transition-state theory on optB88-vdW//r2SCAN+rVV10 (no better than guessing on published processes) run on clean Cu(111) vs. amorphous SiO2 with 4.1 OH/nm², initial uptake of HfCl4 after the inhibitor hexafluoroacetylacetone (enol) (100 Pa; a full layer wherever it stays), precursor at 10 Pa (remark: r2SCAN+rVV10 missed its lab check on sticking probabilities; first steps on ideal surfaces, not a film's selectivity; one patch of a glass that a learned potential made; the limits are for a further step that takes 1 s or no time; the slab has a lower form; this approach missed its lab check on selectivity; uptake on Cu(111) is rough) finished: lower limit of log10 of the uptake rate on Cu(111) over that on SiO2 (150 °C) = -10.3, lower limit of log10 of the uptake rate on Cu(111) over that on SiO2 (250 °C) = -9.6, lower limit of log10 of the uptake rate on Cu(111) over that on SiO2 (350 °C) = -10.5, upper limit of log10 of the uptake rate on Cu(111) over that on SiO2 (150 °C) = -5.6, upper limit of log10 of the uptake rate on Cu(111) over that on SiO2 (250 °C) = 0.0, upper limit of log10 of the uptake rate on Cu(111) over that on SiO2 (350 °C) = 0.0